Q: What does r2SCAN+rVV10 give for the 119Sn Mössbauer spectrum of Cu2SnTe3 (space group Cc)?
A: The tin isomer shift referenced to SnO2 or CaSnO3 is 2.20 mm/s, the Mössbauer quadrupole splitting of tin is 0.72 mm/s, the zz component of the Sn electric-field-gradient tensor in its principal axis system is -7.95 ×10²¹ V/m² and the Sn-site field-gradient asymmetry parameter is 0.76.

Q: What does r2SCAN meta-GGA give for the 119Sn Mössbauer spectrum of HfMn4Sn (space group F-43m)?
A: The tin isomer shift referenced to SnO2 or CaSnO3 is 1.40 mm/s, the Mössbauer quadrupole splitting of tin is 0.19 mm/s, the zz component of the Sn electric-field-gradient tensor in its principal axis system is -2.32 ×10²¹ V/m² and the Sn-site field-gradient asymmetry parameter is 0.00.

Task: estimate the r2SCAN meta-GGA result for the 119Sn Mössbauer spectrum of LaNiRhGaSn (space group P4/nmm).
Answer: tin isomer shift referenced to SnO2 or CaSnO3 1.68 mm/s, Mössbauer quadrupole splitting of tin -0.12 mm/s, zz component of the Sn electric-field-gradient tensor in its principal axis system 1.39 ×10²¹ V/m² and Sn-site field-gradient asymmetry parameter 0.00

Q: What does r2SCAN meta-GGA give for the 119Sn Mössbauer spectrum of Ca2InSn (space group Fm-3m)?
A: The tin isomer shift referenced to SnO2 or CaSnO3 is 2.17 mm/s and the Mössbauer quadrupole splitting of tin is 0.00 mm/s.

Task: estimate the r2SCAN meta-GGA result for the 119Sn Mössbauer spectrum of Ac3Ga5SnO14 (space group P321).
Answer: tin isomer shift referenced to SnO2 or CaSnO3 0.10 mm/s, Mössbauer quadrupole splitting of tin 0.34 mm/s, zz component of the Sn electric-field-gradient tensor in its principal axis system -4.07 ×10²¹ V/m² and Sn-site field-gradient asymmetry parameter 0.00

Task: estimate the r2SCAN meta-GGA result for the 119Sn Mössbauer spectrum of LaPd2SnSb (space group P4/nmm).
Answer: tin isomer shift referenced to SnO2 or CaSnO3 1.71 mm/s, Mössbauer quadrupole splitting of tin -0.05 mm/s, zz component of the Sn electric-field-gradient tensor in its principal axis system 0.56 ×10²¹ V/m² and Sn-site field-gradient asymmetry parameter 0.00

Task: estimate the r2SCAN meta-GGA result for the 119Sn Mössbauer spectrum of Ti6Sn2ON (space group C2/m).
Answer: tin isomer shift referenced to SnO2 or CaSnO3 1.58 mm/s, Mössbauer quadrupole splitting of tin -0.58 mm/s, zz component of the Sn electric-field-gradient tensor in its principal axis system 7.04 ×10²¹ V/m² and Sn-site field-gradient asymmetry parameter 0.03

Task: estimate the r2SCAN meta-GGA result for the 119Sn Mössbauer spectrum of Pd3AuSn2 (space group P-3m1).
Answer: tin isomer shift referenced to SnO2 or CaSnO3 1.71 mm/s, Mössbauer quadrupole splitting of tin -0.70 mm/s, zz component of the Sn electric-field-gradient tensor in its principal axis system 8.44 ×10²¹ V/m² and Sn-site field-gradient asymmetry parameter 0.00

Task: estimate the r2SCAN meta-GGA result for the 119Sn Mössbauer spectrum of Sr3Ag4Sn2 (space group C2/m).
Answer: tin isomer shift referenced to SnO2 or CaSnO3 1.99 mm/s, Mössbauer quadrupole splitting of tin -1.12 mm/s, zz component of the Sn electric-field-gradient tensor in its principal axis system 13.1 ×10²¹ V/m² and Sn-site field-gradient asymmetry parameter 0.39

Task: estimate the r2SCAN meta-GGA result for the 119Sn Mössbauer spectrum of MgZrAgSn (space group Pmmm).
Answer: tin isomer shift referenced to SnO2 or CaSnO3 1.80 mm/s, Mössbauer quadrupole splitting of tin -1.85 mm/s, zz component of the Sn electric-field-gradient tensor in its principal axis system 22.2 ×10²¹ V/m² and Sn-site field-gradient asymmetry parameter 0.16

Task: estimate the r2SCAN meta-GGA result for the 119Sn Mössbauer spectrum of Y3AgSnSe7 (space group P63).
Answer: tin isomer shift referenced to SnO2 or CaSnO3 1.66 mm/s, Mössbauer quadrupole splitting of tin 0.21 mm/s, zz component of the Sn electric-field-gradient tensor in its principal axis system -2.58 ×10²¹ V/m² and Sn-site field-gradient asymmetry parameter 0.00

Task: estimate the r2SCAN meta-GGA result for the 119Sn Mössbauer spectrum of Ti3SnCN (space group P-3m1).
Answer: tin isomer shift referenced to SnO2 or CaSnO3 1.99 mm/s, Mössbauer quadrupole splitting of tin 2.30 mm/s, zz component of the Sn electric-field-gradient tensor in its principal axis system -27.7 ×10²¹ V/m² and Sn-site field-gradient asymmetry parameter 0.00

Q: What does r2SCAN meta-GGA give for the 119Sn Mössbauer spectrum of SrAu2Sn2 (space group I4/mmm)?
A: The tin isomer shift referenced to SnO2 or CaSnO3 is 2.20 mm/s, the Mössbauer quadrupole splitting of tin is 0.92 mm/s, the zz component of the Sn electric-field-gradient tensor in its principal axis system is -11.1 ×10²¹ V/m² and the Sn-site field-gradient asymmetry parameter is 0.00.

Q: What does r2SCAN meta-GGA give for the 119Sn Mössbauer spectrum of NiPdSn4 (space group P4/mmm)?
A: The tin isomer shift referenced to SnO2 or CaSnO3 is 2.10 mm/s, the Mössbauer quadrupole splitting of tin is 0.14 mm/s, the zz component of the Sn electric-field-gradient tensor in its principal axis system is -1.51 ×10²¹ V/m² and the Sn-site field-gradient asymmetry parameter is 0.93.

Task: estimate the r2SCAN meta-GGA result for the 119Sn Mössbauer spectrum of Mg3Au2Sn (space group P4/mmm).
Answer: tin isomer shift referenced to SnO2 or CaSnO3 2.48 mm/s, Mössbauer quadrupole splitting of tin 0.56 mm/s, zz component of the Sn electric-field-gradient tensor in its principal axis system -6.72 ×10²¹ V/m² and Sn-site field-gradient asymmetry parameter 0.00

Task: estimate the r2SCAN meta-GGA result for the 119Sn Mössbauer spectrum of AgSnO(AsO4) (space group C2/c).
Answer: tin isomer shift referenced to SnO2 or CaSnO3 0.08 mm/s, Mössbauer quadrupole splitting of tin 1.80 mm/s, zz component of the Sn electric-field-gradient tensor in its principal axis system -21.4 ×10²¹ V/m² and Sn-site field-gradient asymmetry parameter 0.29